DFT results

When a Si-for-Al substitution (Si_Al) (site 2 of 3) in ordered In0.5Al0.5N (Cm) (1 out of 8) is calculated with DFT (r2SCAN), the lattice constant a is 10.76 Å, the lattice constant b is 6.612 Å, the lattice constant c is 7.880 Å, the mean distance from the doped site to its 4 nearest neighbours is 1.815 Å and the change in volume per atom is 0.083 %.

When Co substituting for Al in gamma-TiAl (P4/mmm) (1 in 16) is calculated with DFT (r2SCAN), the lattice constant a is 2.803 Å and the mean distance from the doped site to its 12 nearest neighbours is 2.761 Å.

When ordered Ga0.25Al0.75P (Amm2) is calculated with DFT (r2SCAN), the lattice constant a is 3.867 Å, the lattice constant b is 7.733 Å and the lattice constant c is 10.93 Å.

When a Cs-for-Ra substitution (Cs_Ra) in Ra2YOsO6 (Fm-3m) (1 out of 8) is calculated with DFT (r2SCAN) (remark: not the ground state), the lattice constant a is 8.457 Å, the mean distance from the doped site to its 12 nearest neighbours is 3.064 Å and the change in volume per atom is -0.138 %.

We ran DFT (r2SCAN) on Cu2ZnSnSeTe3 (Cm) and found that its lattice constant a is 8.490 Å, its lattice constant b is 8.530 Å, its lattice constant c is 7.352 Å, its density is 5.897 g/cm³, its mean distance to the nearest neighbour is 2.513 Å and its β of the conventional cell is 125.1 °.

We ran DFT (r2SCAN) on a Ti-for-Hf substitution (Ti_Hf) in HfNbZn2 (P4/mmm) (1 out of 8) and found that its lattice constant a is 4.124 Å, its lattice constant c is 3.900 Å, its mean distance from the doped site to its 12 nearest neighbours is 2.827 Å and its change in volume per atom is -0.930 %.

When rock-salt KCl (Fm-3m) is calculated with DFT (PBEsol), the lattice constant a is 6.247 Å, the density is 2.031 g/cm³, the mean distance to the nearest neighbour is 3.123 Å and the mean distance from Cl to its 6 nearest neighbours is 3.123 Å. Experiment gives it a = 6.29 Å (300 K) and a density of 1.99 g/cm³ (sylvine, cubic).

We ran DFT (r2SCAN) on an Ag-for-Rh substitution (Ag_Rh) (site 5 of 7) in RhCo (P3m1) (dopant: Ag, 4.76%) and found that its lattice constant a is 2.637 Å, its lattice constant c is 29.21 Å, its mean distance from the doped site to its 12 nearest neighbours is 2.674 Å and its change in volume per atom is 0.631 %.

When a Sn-for-Ge substitution (Sn_Ge) in ZnGeO3 (Pnma) (1 out of 8) is calculated with DFT (r2SCAN), the lattice constant a is 5.110 Å, the lattice constant b is 7.384 Å, the lattice constant c is 5.028 Å, the mean distance from the doped site to its 6 nearest neighbours is 2.032 Å and the change in volume per atom is 2.408 %.

When Cd3SSeTe (Imm2) is calculated with DFT (r2SCAN), the lattice constant a is 4.397 Å, the lattice constant b is 4.398 Å, the lattice constant c is 18.41 Å, the density is 5.373 g/cm³, the mean distance to the nearest neighbour is 2.647 Å and the shortest distance between two atoms is 2.580 Å.

We ran DFT (r2SCAN) on a Ta-for-W substitution (Ta_W) in double perovskite Ba2ZnWO6 (1 out of 4) and found that its lattice constant a is 8.144 Å, its mean distance from the doped site to its 6 nearest neighbours is 1.996 Å and its change in volume per atom is 0.256 %.

We ran DFT (r2SCAN) on a P-for-S substitution (P_S) (site 3 of 3) in BaAu2SiS3Se (P1) (dopant: P, 8.33%) and found that its lattice constant a is 6.460 Å, its lattice constant b is 6.476 Å, its lattice constant c is 6.468 Å, its mean distance from the doped site to its 2 nearest neighbours is 2.270 Å and its change in volume per atom is -1.596 %.

We ran DFT (PBEsol) on Zr2VCo3 (R-3m) and found that its lattice constant a is 5.021 Å and its lattice constant c is 11.37 Å.

When Co2Pd7Ni5 (P3m1) is calculated with DFT (r2SCAN), the lattice constant a is 2.675 Å and the lattice constant c is 29.55 Å.

When a Sn-for-In substitution (Sn_In) in Sr2Pt4Zn3In (P-4m2) (1 out of 4) is calculated with DFT (r2SCAN), the lattice constant a is 4.309 Å, the lattice constant c is 10.89 Å, the mean distance from the doped site to its 4 nearest neighbours is 2.632 Å and the change in volume per atom is 0.073 %.

When a Ga-for-Pt substitution (Ga_Pt) in Sr4Pt2Au (R-3m) (dopant: Ga, 12.5%) is calculated with DFT (r2SCAN), the lattice constant a is 5.262 Å, the lattice constant c is 25.93 Å, the mean distance from the doped site to its 8 nearest neighbours is 3.295 Å and the change in volume per atom is 1.502 %.

We ran DFT (r2SCAN) on Li3LuBr6 (C2) and found that its lattice constant a is 6.854 Å, its lattice constant b is 11.80 Å and its lattice constant c is 6.844 Å.

We ran DFT (r2SCAN) on AgCu2 (C2/m) and found that its lattice constant a is 4.012 Å, its lattice constant b is 4.012 Å and its lattice constant c is 15.14 Å.

When Mo3ReS4Se4 (Imm2) is calculated with r²SCAN+rVV10, the lattice constant a is 3.221 Å, the lattice constant b is 25.52 Å and the lattice constant c is 5.628 Å.

When WMoSSe3 (R3m) is calculated with r²SCAN+D3(BJ), the lattice constant a is 3.268 Å and the lattice constant c is 38.52 Å.

We ran DFT (r2SCAN) on Ni substituting for Bi in tetragonal scheelite BiVO4 (I41/a) (1 in 4) and found that its lattice constant a is 5.036 Å, its lattice constant c is 11.51 Å, its mean distance from the doped site to its 8 nearest neighbours is 2.425 Å and its change in volume per atom is -4.240 %.

When a Cd-for-Y substitution (Cd_Y) in YAlO3 (Pnma) (1 out of 8) is calculated with DFT (r2SCAN), the lattice constant a is 5.319 Å, the lattice constant b is 7.380 Å, the lattice constant c is 5.185 Å, the mean distance from the doped site to its 8 nearest neighbours is 2.460 Å and the change in volume per atom is 0.002 %.

When Sn substituting for Ga in Sc4RuCu2Ga (R-3m) (1 in 4) is calculated with DFT (r2SCAN), the lattice constant a is 4.616 Å, the lattice constant c is 22.74 Å, the mean distance from the doped site to its 14 nearest neighbours is 3.084 Å and the change in volume per atom is 1.418 %.

We ran hybrid DFT (HSE06) on a P-for-N substitution (P_N) in RuCd2C6N6 (P-31m) (1 out of 18) and found that its lattice constant a is 6.493 Å, its lattice constant c is 6.576 Å, its mean distance from the doped site to its nearest neighbour is 1.594 Å and its change in volume per atom is 2.466 %.